First-principles data

[DFT (r2SCAN)] Al5NP3As [#44], (010) slab, film 7.5 angstroms in thickness: calculated energy gap = 1.37 eV
[hybrid DFT (HSE06)] Zr10Ga3Bi3 [#189]: enthalpy of formation = -0.57 eV atom⁻¹
[N12] AuCuF6 [#148], (11-20) slab, film 10.6 angstroms in thickness: calculated direct gap Eg,dir = 0.177 eV
[HISS] SnGeSe3 [#14]: calculated direct gap Eg,dir = 1.972 eV, directional harmonic mean hole mass ⟨1/mh*⟩⁻¹ = 0.707 m_0
[PBEsol+DMFT] Co3Si2Ge [#164]: largest persistent d-electron local moment in the paramagnet = 0.287 Bohr magnetons, largest instantaneous d-shell magnetic moment = 1.334 Bohr magnetons, quasiparticle mass renormalization = 1.476
[DFT (PBEsol)] Ga3B2P3Sb2 [#160], (11-20) slab, film 3.8 angstroms in thickness: CBM depth below vacuum = 4.03 eV
[HSE12s] Co2NiCu [I-4m2], (100) surface, 3.5 Å film: calculated energy gap = 0.00 eV
[DFT (PBEsol)] Fe2Pt3Cu [#123]: magnetic moment per atom = 1.10 Bohr magnetons per atom
[hybrid DFT (HSE06)] Y3Cu4Si2 [#12], neutral vacancy on the Cu sublattice (next to 1 Cu and 2 Si), 27 atoms/cell: N(E) within ~0.4 eV of EF = 0.345 states/eV per atom
[DFT (r2SCAN)] Cs2FeF6 [P-3m1], (11-20) surface, 9.1 Å film: magnetic moment per atom = 0.44 Bohr magnetons per atom
[hybrid DFT (HSE06)] ordered Ba0.5Sr0.5Si2 [#10]: N(E) within ~0.4 eV of EF = 0.162 states/eV per atom
[AM05] RuRhAl2 [#225], neutral antisite Al on the Rh sublattice, vs. pure elements, 32 atoms/cell (remark: doubtful: it includes the strain energy of another functional's geometry): defect formation enthalpy ΔHf = 1.40 eV
[DFT (r2SCAN)] Pd2AgSn [#123], Au replacing Pd, 1 out of 16 (remark: doubtful: it relaxed to a cell whose proportions differ from the given one's by over 8%): N(E) within ~0.4 eV of EF = 0.418 states/eV per atom
[DFT (PBEsol)] Pt5Zn4Ga [#123], (101) slab, film 5.6 angstroms in thickness: N(E) within ~0.2 eV of EF = 0.298 states/eV per atom
[DFT (PBEsol)] K2CuPbN6O12 [#69], neutral vacancy on the O sublattice, 44 atoms/cell: average outward displacement of the defect's nearest neighbors = -0.040 Å, maximum host-atom displacement Δr_max = 0.274 Å
[DFT (PBEsol)] Ti3NbPt12 [P4/mmm], neutral He interstitial, 32-atom cell, from the pure elements: defect formation enthalpy ΔHf = 4.12 eV